Calculated properties

Task: estimate the HSE06@PBE result for orthorhombic InGaAlSb₃ (space group Imm2) (-0.5% axial strain in the [001] direction).
Answer: theoretical energy gap 0.87 eV

Task: estimate the PBE+U+D3(BJ) result for monoclinic CsCuH₂O₂ (space group C2) (remark: doubtful).
Answer: harmonic mean of the directional hole effective masses 2.198 m_0